DFT results

We ran r²SCAN on CuFeNb3 in Fmmm, No. 69 and found that its electronic density of states near the Fermi level (within about 0.2 eV) is 1.108 states/eV per atom. We ran optB88-vdW on La2NiZn3 in Pmm2 and found that its electronic density of states near the Fermi level (within about 0.2 eV) is 0.821 states/eV per atom. When GaCdCo2Ir2Ti2 in P-4m2, No. 115 (keeping the Ti2Ir2Co2ZnGa lattice) is calculated with GGA-PBEsol, the electronic density of states near the Fermi level (within about 0.2 eV) is 0.440 states/eV per atom, the degree of spin polarisation around EF is 63.13 %, the Hill-averaged shear modulus GH is 48.84 GPa, the Young's modulus (Voigt–Reuss–Hill average) is 138.2 GPa, the single-crystal elastic constant C11 is 401.1 GPa and the single-crystal elastic constant C12 is 140.5 GPa. When Al4CuTi2 in R-3m, No. 166 is calculated with r²SCAN, the electronic density of states near the Fermi level (within about 0.2 eV) is 0.637 states/eV per atom. We ran LDA on SnNaSb in P63mc, No. 186 (keeping the NaGeSb lattice) and found that its electronic density of states near the Fermi level (within about 0.2 eV) is 0.101 states/eV per atom. We ran HSE on Al2NiMn in P4/mmm, No. 123 and found that its electronic density of states near the Fermi level (within about 0.2 eV) is 0.250 states/eV per atom, its degree of spin polarisation around EF is -14.78 % and its largest on-site spin moment is 4.095 Bohr magnetons. We ran r²SCAN on Pt3ScGe in P4mm, No. 99 and found that its electronic density of states near the Fermi level (within about 0.2 eV) is 0.360 states/eV per atom, its Hill-averaged shear modulus GH is 47.58 GPa, its Young's modulus (Voigt–Reuss–Hill average) is 128.1 GPa, its single-crystal elastic constant C11 is 204.1 GPa, its single-crystal elastic constant C12 is 114.6 GPa and its single-crystal elastic constant C13 is 95.37 GPa. We ran r²SCAN on AlCuZr in Imma, No. 74 (+1.5% uniaxial deformation along [010]) and found that its electronic density of states near the Fermi level (within about 0.2 eV) is 1.093 states/eV per atom, its energy difference ΔE with respect to the unstrained lattice is 2.325 meV per atom and its stress along the uniaxial loading direction (positive for tension) is 3.114 GPa. We ran GGA-PBEsol on Sn3S in Pmm2, No. 25 ((001) biaxial strain, ε∥ = +3%, ε⊥ = 0) (remark: doubtful: the k-mesh, or the interpolation on it, may be too coarse) and found that its electronic density of states near the Fermi level (within about 0.2 eV) is 0.413 states/eV per atom and its mean magnitude of the group velocity on the Fermi surface is 7.165 10⁵ m/s. When Mg5Eu in P6/mmm, No. 191 is calculated with GGA-PBEsol (remark: doubtful), the electronic density of states near the Fermi level (within about 0.2 eV) is 1.201 states/eV per atom. We ran v2-sregTM on InLaCa2Si in I4mm, No. 107 (-1.5% equibiaxial strain in (001)) and found that its electronic density of states near the Fermi level (within about 0.2 eV) is 0.977 states/eV per atom. We ran r²SCAN on Cu2AlYO2Se2 in P4mm, No. 99 (keeping the YScCu2O2Se2 lattice) and found that its electronic density of states near the Fermi level (within about 0.2 eV) is 0.043 states/eV per atom. When HfMo4SiN2 in P-6m2, No. 187 is calculated with HSE, the electronic density of states near the Fermi level (within about 0.2 eV) is 0.604 states/eV per atom. We ran AM05 on Hf2C in P-3m1 and found that its electronic density of states near the Fermi level (within about 0.2 eV) is 0.651 states/eV per atom, its mean magnitude of the group velocity on the Fermi surface is 3.351 10⁵ m/s, its Hill-averaged shear modulus GH is 69.61 GPa, its Young's modulus (Voigt–Reuss–Hill average) is 180.5 GPa, its single-crystal elastic constant C11 is 335.1 GPa and its single-crystal elastic constant C12 is 57.55 GPa. We ran r2SCAN-L on Al5Cu2Ni2Pt in P4mm, No. 99 and found that its electronic density of states near the Fermi level (within about 0.2 eV) is 0.304 states/eV per atom. When Pd3PtMg2 in Cmmm, No. 65 (+2.25% equibiaxial strain in (001)) is calculated with mBEEF, the electronic density of states near the Fermi level (within about 0.2 eV) is 0.416 states/eV per atom. We ran HSE on Fe3Al3Si in R-3m and found that its electronic density of states near the Fermi level (within about 0.2 eV) is 0.230 states/eV per atom, its Hill-averaged shear modulus GH is 129.5 GPa, its Young's modulus (Voigt–Reuss–Hill average) is 316.2 GPa, its single-crystal elastic constant C11 is 371.0 GPa, its single-crystal elastic constant C12 is 108.9 GPa and its single-crystal elastic constant C13 is 99.82 GPa. When NiPdGe2 in P4mm, No. 99 (keeping the PdNiSi2 lattice) is calculated with HSE, the electronic density of states near the Fermi level (within about 0.2 eV) is 0.199 states/eV per atom and the mean magnitude of the group velocity on the Fermi surface is 9.524 10⁵ m/s. When CuNi in P3m1, No. 156 (under 4 GPa) is calculated with rSCAN, the electronic density of states near the Fermi level (within about 0.2 eV) is 0.952 states/eV per atom, the mean magnitude of the group velocity on the Fermi surface is 3.075 10⁵ m/s, the degree of spin polarisation around EF is -66.64 % and the largest on-site spin moment is 0.639 Bohr magnetons. When Zn4As in Pm-3m, No. 221 is calculated with HSE, the electronic density of states near the Fermi level (within about 0.2 eV) is 0.262 states/eV per atom. When FeMoLu in Imma, No. 74 is calculated with GGA-PBEsol, the electronic density of states near the Fermi level (within about 0.2 eV) is 0.833 states/eV per atom, the degree of spin polarisation around EF is -15.06 % and the largest on-site spin moment is 1.117 Bohr magnetons. We ran GGA-PBEsol on Zn3Ni2V in P4/mmm, No. 123 and found that its electronic density of states near the Fermi level (within about 0.2 eV) is 0.606 states/eV per atom, its Hill-averaged shear modulus GH is 61.40 GPa, its Young's modulus (Voigt–Reuss–Hill average) is 164.2 GPa, its single-crystal elastic constant C11 is 250.7 GPa, its single-crystal elastic constant C12 is 94.85 GPa and its single-crystal elastic constant C13 is 158.3 GPa. When Pb2Au2Ba in P21/m, No. 11 is calculated with LDA, the electronic density of states near the Fermi level (within about 0.2 eV) is 0.474 states/eV per atom. When La2InGa in P4/mmm is calculated with TM, the electronic density of states near the Fermi level (within about 0.2 eV) is 0.540 states/eV per atom and the mean magnitude of the group velocity on the Fermi surface is 3.359 10⁵ m/s. When Al2Fe5Cr in I4/mmm, No. 139 is calculated with r²SCAN (remark: doubtful: it relaxed to a cell whose proportions differ from the given one's by over 8%), the electronic density of states near the Fermi level (within about 0.2 eV) is 0.556 states/eV per atom, the degree of spin polarisation around EF is -0.27 %, the Hill-averaged shear modulus GH is 64.75 GPa, the Young's modulus (Voigt–Reuss–Hill average) is 170.2 GPa, the single-crystal elastic constant C11 is 321.4 GPa and the single-crystal elastic constant C12 is 34.66 GPa. When Cu6Ge in R-3m is calculated with AM05, the electronic density of states near the Fermi level (within about 0.2 eV) is 0.286 states/eV per atom. We ran WC on Cr2Ta5 in R-3m, No. 166 ((0001) biaxial strain, ε∥ = +1.5%, ε⊥ = 0) and found that its electronic density of states near the Fermi level (within about 0.2 eV) is 1.075 states/eV per atom. We ran GGA-PBEsol on RhRb3O4 in I4/mmm, No. 139 (keeping the Cs3RhO4 lattice) and found that its electronic density of states near the Fermi level (within about 0.2 eV) is 0.615 states/eV per atom, its degree of spin polarisation around EF is 98.61 % and its largest on-site spin moment is 0.724 Bohr magnetons. When Al3Cu3Ru in R3m, No. 160 (+2% uniaxial deformation along [11-20]) is calculated with HSE, the electronic density of states near the Fermi level (within about 0.2 eV) is 0.365 states/eV per atom, the energy difference ΔE with respect to the unstrained lattice is 1.883 meV per atom and the stress along the uniaxial loading direction (positive for tension) is 1.835 GPa. When corundum-type V2O3 in R-3c (-1% biaxial strain in the (11-20) plane) is calculated with r²SCAN, the electronic density of states near the Fermi level (within about 0.2 eV) is 0.509 states/eV per atom, the degree of spin polarisation around EF is 100 %, the largest on-site spin moment is 1.904 Bohr magnetons, the energy difference ΔE with respect to the unstrained lattice is 1.024 meV per atom and the ⟨σ∥⟩ (tension positive) is -1.728 GPa. In experiments on unstrained V2O3 (R-3c), the ordered moment is 1.2 μB (for V). When beta-tin is calculated with GGA-PBEsol, the electronic density of states near the Fermi level (within about 0.2 eV) is 0.462 states/eV per atom and the mean magnitude of the group velocity on the Fermi surface is 12.90 10⁵ m/s. We ran HSE12s on AlAgY in P-62m, No. 189 and found that its electronic density of states near the Fermi level (within about 0.2 eV) is 0.519 states/eV per atom and its total energy with respect to the Imm2 structure is 36.89 meV per atom.